First-principles data

double perovskite WCaSr2O6 in P21/c, H interstitial defect, at the chemical potential limit most favorable to the defect | r2SCAN with HSE06 band edges (remark: further charges may be stable) | energy of formation for net charge +1 with the electron chemical potential at the VBM: -2.04 eV | energy of formation for net charge 0 with the electron chemical potential at the VBM: 1.76 eV | energy of formation for net charge -1 with the electron chemical potential at the VBM: 6.62 eV